First-principles data

Q: What does a collision-limit estimate on CCSD(T)//PBE0-D3(BJ) give for the gas-phase reaction FeCpEt(CO)2 → FeCpEt(CO) + CO (remark: not checked against measurements; a ground state's spin is unsure; a large T1 diagnostic)?
A: The log10 of an upper bound on the high-pressure rate constant in s⁻¹ at 200 °C is 4.0, the log10 of an upper bound on the high-pressure rate constant in s⁻¹ at 300 °C is 6.4 and the log10 of an upper bound on the high-pressure rate constant in s⁻¹ at 400 °C is 8.0.

Task: estimate the r²SCAN result for 6.25 cat.% Al + 3.12 cat.% Ge co-doped tetragonal Hf0.5Zr0.5O2 (P42/nmc) with compensating O vacancies on 1.56% of O sites (fully relaxed, single Zr15Hf14Al2GeO63 SQS) (remark: the same calculation in r2SCAN+rVV10 missed its lab check; the tetragonal cell is distorted, and is tetragonal only on average).
Answer: relative energy with respect to the ferroelectric Pca2_1 phase -19.6 meV per formula unit

Q: What does RPBE//rev-vdW-DF2 give for Pt6Si5 in P2_1/m?
A: The enthalpy of formation at 298 K (harmonic approximation) is -0.664 eV per atom.

Task: estimate the HSE result for ruthenium interstitial migration in hexagonal lanthanum oxide in P-3m1 (path: the lowest for long-range travel within one plane, charge +1) (remark: the supercell may bias an open shell's anisotropy; not checked against measurements).
Answer: lowest eigenvalue of the saddle-point elastic dipole tensor relative to the orientation-averaged ground state (positive for lattice expansion) 5.0 eV, intermediate principal value of the saddle-point elastic dipole tensor relative to the orientation-averaged ground state (positive = expansive) 8.2 eV and largest eigenvalue of ΔPij = Pij(saddle) − ⟨Pij(ground state)⟩ averaged over orientations (positive for lattice expansion) 18.4 eV

Task: estimate the TASK on r2SCAN+rVV10 geometries result for substitutionally doped 2H-WS2 (P63/mmc, Ta on W, site fraction 12.5%, N_Ta = 2.3×10²¹ cm⁻³) (bulk layered material, ordered neutral dopants, lattice constants fixed at pristine r2SCAN+rVV10 values, SOC neglected) (remark: the same calculation in HSE06 missed its lab check).
Answer: plasma effective mass of holes (undoped host, rigid bands, same carrier density) 0.829 mₑ and unscreened Drude plasma frequency of the pure host with equivalent rigid-band hole doping 1.96 eV

Task: estimate the r2SCAN+rVV10//rev-vdW-DF2 result for CH2NH(a) → CHNH(a) + H(a) on NiSi(111)-Ni/Si (remark: not checked against measurements).
Answer: surface reaction energy ΔE, each adsorbate in its own cell 0.06 eV

Task: estimate the r2SCAN+rVV10 result for a single Ru adatom on Ru(0001) at an C coverage of 0.25 ML (remark: the adatom is metastable, as it's lower once it enters or rearranges the surface; the added element's arrangement is assumed).
Answer: shortest adatom–C bond length at the global-minimum site 1.88 Å, adatom z coordinate at its ground-state site, with the clean surface's topmost atom at z = 0 1.13 Å, QTAIM (Bader) charge at the minimum-energy site 0.48 e and Hirshfeld spin moment (absolute value) of the adsorbed atom at its global-minimum adsorption site 0.00 Bohr magnetons

Task: estimate the HSE result for Ni on Si's site in diamond cubic Si in Fd-3m (in its lowest form at each charge) (remark: the spin is unsure).
Answer: lowest principal elastic dipole moment at charge -2 and EF = Ev (positive sign: defect expands the lattice) -5.8 eV, middle principal elastic dipole moment at charge -2, Fermi level at VBM (sign convention: positive expands the crystal) -5.3 eV and P1 in the -2 charge state for EF = Ev (elastic dipole principal values ordered P1 ≥ P2 ≥ P3, positive for dilatation of the crystal) 2.0 eV

Task: estimate the scalar-relativistic Hartree-Fock result for an isolated pair of neutral Sr and Tl atoms (lowest electronic state found, relative to the separate atoms) (remark: not checked against measurements; lacks spin-orbit coupling, which matters here).
Answer: two-body interaction energy at 1.1 Å separation 182.6 eV, two-body interaction energy at 1.2 Å separation 122.9 eV, two-body interaction energy at 1.3 Å separation 84.38 eV, two-body interaction energy at 1.4 Å separation 58.95 eV, two-body interaction energy at 1.5 Å separation 41.76 eV and two-body interaction energy at 1.6 Å separation 29.92 eV

Task: estimate the r2SCAN+rVV10 result for a single Mo adatom on W(110) with Zn in a quarter of its top layer (remark: the added element's arrangement is assumed).
Answer: shortest interatomic distance to W at the top of the lowest hopping barrier 2.31 Å, saddle-point height over the outermost atom of the clean surface, lowest-energy hopping path 1.61 Å, net Bader charge at the saddle point of the lowest-energy hopping path 0.05 e and magnitude of the Hirshfeld atomic spin population N↑ − N↓ of the adatom at the easiest hop's saddle point 1.29 Bohr magnetons

Q: What does harmonic transition-state theory on optB88-vdW//rev-vdW-DF2 give for the reaction IrF5* → IrF4* + F* on Ir(211) (remark: the same calculation in rev-vdW-DF2 missed its lab check on barriers)?
A: The log10 of the forward rate constant in s⁻¹ at 200 °C is 11.7, the log10 of the forward rate constant in s⁻¹ at 300 °C is 11.9, the log10 of the forward rate constant in s⁻¹ at 400 °C is 12.1 and the common logarithm of the rate constant of the back reaction in s⁻¹ per site, at 300 °C and unit coverages is 4.2.

Q: What does HSE06 ΔSCF on r2SCAN+rVV10 geometries give for a surface Hf atom (bonded to 6 O, and to P of the adsorbate; 1.8 Å below the adsorbate-free surface's top heavy atom) beside intact adsorbed PH3 on hydroxylated monoclinic HfO2(-111) surface (2.3 terminal OH/nm², 2.3 bridging OH/nm²) (surface coverage 0.76 nm⁻²) (remark: its lab check passed, but had no case like this; its calibration, in a metal, may not carry over; less sure for a transition metal in a compound)?
A: The Hf 4f7/2 core-electron binding energy (CEBE) from the adsorbate-free substrate's vacuum level on a scale anchored to one measured line is 21.40 eV.

Q: What does LAK with a full core hole on r2SCAN geometries give for an O atom (neighbours Zn at 2.02 Å (which has 4 O), In at 2.14 Å (5 O), Zn at 2.24 Å (5 O), In at 2.36 Å (6 O)) in a-In–Ga–Zn–O with cation ratio In:Ga:Zn = 5:1:6 (defect-free, melt-quenched sample 4, broadened by 1 eV, energy scale aligned to the experimental peak of ZnO) (remark: such values missed their lab check; a learned potential made the glass)?
A: The onset energy of the oxygen K-edge NEXAFS spectrum at the 0.25 Mb level is 531.22 eV, the E_centroid (O K-edge XAS, 528–548 eV) is 537.79 eV and the O K-edge absorption peak energy (single peak) is 535.3 eV.

Q: What does HSE06 on r2SCAN+rVV10 geometries give for substitutional Al_Hf defect at the (100) 180° domain wall of Pca2_1 HfO2 (tetragonal mode preserved across the wall, polar layers in registry, charge state -1, defect at (0, 0, 0) in the nonpolar parent cell, one defect per 51 Å² of wall, wall motion with O remaining inside its cation tetrahedron) (remark: not checked against measurements; the fixed cell favours places midway through a step; depends on the cell's width; uncorrected for its images' field, which can attract the wall)?
A: The energy barrier for the domain wall to step through the defect in the easier direction is 0.167 eV, the barrier to the wall stepping through the defect in the less favorable direction is 0.170 eV, the overall migration barrier of the domain wall past the defect in the easier direction is 0.390 eV and the largest overall uphill energy for the domain wall to get past the defect, harder of the two directions is 0.400 eV.

Task: estimate the r²SCAN result for polar orthorhombic (Pca21) HfO2 with C on 6.25% of the cation sites (stress-free, one quasi-random Hf30C2O64 cell) (remark: not checked against measurements).
Answer: cell length a 5.242 Å, b 5.042 Å and unit-cell edge c 5.059 Å

Q: What does r2SCAN+rVV10 give for Cl-substituted a-Al2O3 (initially bare, 2.7 O nm⁻² replaced, 2 Cl for each) (1.11 nm² slab cell) (remark: a rebuilt layer, which a real surface needn't reach; one patch of a glass that a learned potential made)?
A: The N_broken (back bonds, per cell) is 1.